- PPtSiZr (P4/nmm): LDA density of states within about 0.2 eV of the Fermi level 0.428 states/eV per atom